DFT results

PET-OMAD-S (machine-learned potential) gives neutral Sb on the As site in Al1 As1 B1 Sb1 [No. 25] (32-atom cell, chemical potentials of the pure elements) a formation energy of 0.59 eV.

PBEsol predicts that neutral Zr on the Hf site in ordered Zr0.75Hf0.25O2 [No. 115] (48-atom cell, chemical potentials of the pure elements) (remark: doubtful) has a formation energy of 0.29 eV.